{"compound": "YAuOSe", "space_group": "Cmme", "method": "PBEsol", "average volume per atom [Å^3/atom]": 18.2}
{"compound": "Mg2Cd4S3Se3", "space_group": "P2/m", "method": "EV93", "remark": "doubtful", "hole effective mass (harmonic mean over directions) [mₑ]": 0.399}
{"compound": "BaSr3Co2Pd2N2", "space_group": "Fmmm", "method": "SG4", "electronic DOS in a window of about ±0.4 eV centered on the Fermi energy [states/eV per atom]": 0.474}
{"compound": "ZrNbAl4", "space_group": "F-43m", "method": "SCAN", "electronic DOS in a window of about ±0.2 eV centered on the Fermi energy [states/eV per atom]": 0.364}
{"compound": "AgGaCl3Br", "space_group": "P1", "system": "-1% uniaxial strain along [100]", "method": "PBEsol", "lowest zone-centre optic mode frequency (negative when imaginary) [cm⁻¹]": 25.93}
{"compound": "Ca4Bi2O", "space_group": "I4/mmm", "system": "+1.5% shear strain between [100] and [001]", "method": "r2SCAN", "lowest zone-centre optic mode frequency (negative when imaginary) [cm⁻¹]": 54.75, "mean high-frequency relative permittivity": 8.691, "orientationally averaged refractive index in the long-wavelength limit": 2.948}
{"compound": "YBiO4", "space_group": "C2/c", "method": "r2SCAN", "average Y-site bond length (8 nearest neighbors) [angstrom]": 2.377}
{"compound": "Cr2Fe", "space_group": "Cmcm", "method": "PBEsol", "net magnetization [μ_B/atom]": 0.52}
{"compound": "AgCuIn2Bi2", "space_group": "F222", "method": "PBEsol", "remark": "without LO-TO splitting", "highest-frequency Γ mode without LO–TO splitting [cm⁻¹]": 147}
{"compound": "PtPdNi4", "space_group": "F-43m", "system": "on the lattice of MnPdNi4", "method": "r2SCAN", "electronic DOS in a window of about ±0.2 eV centered on the Fermi energy [states/eV per atom]": 1.446, "electron spin polarization in an energy window around E_F [%]": -83.30, "maximum local spin moment [μB]": 0.794}
{"compound": "In3Al2GaSb6", "space_group": "P31m", "system": "-0.75% biaxial strain in the (0001) plane", "method": "r2SCAN", "ε_⊥ (normal to the (0001) plane) [%]": 0.345}
{"compound": "ordered AlP0.4Sb0.6", "space_group": "I-4m2", "method": "PBEsol", "second-order elastic constant C13 [GPa]": 48.48, "second-order elastic constant C33 [GPa]": 93.78, "second-order elastic constant C44 [GPa]": 42.33, "Poisson's ratio (Voigt–Reuss–Hill average)": 0.276, "Vickers hardness (empirical model) [GPa]": 5.114, "v_L (polycrystal) [km s⁻¹]": 5.455}